Computed values

MgBeZn4Se2Te4 in Cm by r²SCAN-L -> electron effective mass 0.16 electron masses
ordered Ti0.5Hf0.5Cr2 in F-43m by r²SCAN -> volume 14 Å³ per atom
W2C3 in P63/mmc, on the lattice of W2N3 by r²SCAN+D3(BJ) -> lowest optical phonon at the zone centre (negative if imaginary) -32.05 cm⁻¹
Ti4MoWAl6 in C2/m by r²SCAN+SOC -> density of states within about 0.4 eV of the Fermi level 0.586 states/eV per atom
WGa in Cmcm by GGA-PBEsol -> density of states within about 0.2 eV of the Fermi level 0.638 states/eV per atom, mean Fermi velocity 4.792 10⁵ m/s
LaRuP in P63/mmc by GGA-PBEsol -> Drude plasma energy (mean over directions) 4.287 eV, Drude plasma energy (in the basal plane) 4.716 eV, Drude plasma energy (along c) 3.264 eV, resistivity times mean free path, ρλ (mean over directions) 12.08 10⁻¹⁶ Ω m², resistivity times mean free path, ρλ (in the basal plane) 10.90 10⁻¹⁶ Ω m², resistivity times mean free path, ρλ (along c) 15.38 10⁻¹⁶ Ω m²
ScLiSe2 in P-3m1 by GGA-PBEsol -> elastic constant C13 17.12 GPa, elastic constant C33 86.82 GPa, elastic constant C44 27.89 GPa, Poisson's ratio (Hill average) 0.215, longitudinal speed of sound in a polycrystal 4.649 km/s, transverse speed of sound in a polycrystal 2.801 km/s
Na2PdH6 in Fm-3m, +3% uniaxial strain parallel to [001] by HSE -> calculated smallest direct gap 4.622 eV
TaWMo4 in Cmmm, under biaxial strain of -3% in the (010) plane by PET-OMat-S (machine-learned potential) -> energy relative to the unstrained cell 44.88 meV/atom, mean in-plane stress, positive in tension -15.34 GPa
Re4S4Te3Se in R3m, +0.5% biaxial strain in the (0001) plane by GGA-PBEsol (remark: without LO-TO splitting) -> highest zone-center phonon 453 cm⁻¹
CaO2 in Immm, -2.25% biaxial strain in the (100) plane, other dimensions held by HSE06+BSE -> binding energy of the lowest direct exciton 2.077 eV
YCu3Zn2 in Cmmm by SCAN (remark: doubtful: it includes the strain energy of another functional's geometry) -> formation energy -0.3 eV per atom